When Ba2CeMnO5 (P21/c) is calculated with r²SCAN+U, the largest atomic magnetic moment is 3.86 Bohr magnetons, the Js is 0.00 T and the energy of the lowest non-ferromagnetic order relative to the ferromagnetic state is -2 meV per magnetic atom.
We ran DFT-r2SCAN on AgFeF5 (C2/c) and found that its largest atomic magnetic moment is 3.87 Bohr magnetons, its Js is 0.00 T and its energy of the lowest non-ferromagnetic order relative to the ferromagnetic state is -184 meV per magnetic atom.
We ran r²SCAN+U on Li2Fe2Si4O11 (P-1) (remark: the magnetic order is undecided) and found that its largest atomic magnetic moment is 3.43 Bohr magnetons, its Js is 0.44 T and its energy of the lowest non-ferromagnetic order relative to the ferromagnetic state is -1 meV per magnetic atom.
When Fe3GaSi2 (P6/mmm) is calculated with r²SCAN+rVV10, the largest atomic magnetic moment is 2.00 Bohr magnetons, the Js is 0.00 T, the absolute DOS spin polarization at EF is 0.00 % and the energy of the lowest non-ferromagnetic order relative to the ferromagnetic state is -43 meV per magnetic atom.